- chromium carbide (Cr23C6) [Fm-3m], point defect W_Cr (12-fold site), 1 in every 23 substituted: MS0 DOS within ~0.4 eV of EF 0.740 states/eV per atom